Hf<sub>3</sub>SnO<sub>8</sub> [No. 38] | DFT-PBEsol | mean atomic volume: 11.0 Å³ per atom
Ba<sub>2</sub>AlTaO<sub>6</sub> [No. 225] | DFT-PBE | ΔH<sub>f</sub>: -2.99 eV/atom
HfMoSi6Ta [P2], (100)-plane biaxial strain: +3.6% | DFT-PBEsol | length of lattice vector a: 4.733 angstrom | lattice parameter b: 6.803 angstrom | lattice parameter c: 4.946 angstrom | volumetric mass density: 7.558 g/cm3 | average nearest-neighbor distance: 2.626 angstrom | shortest Hf–neighbor distance in the first coordination shell: 2.707 angstrom
AgInSeS [No. 24], biaxially strained by +2% in the (010) plane | HSE06@PBE | calculated band gap: 1.03 eV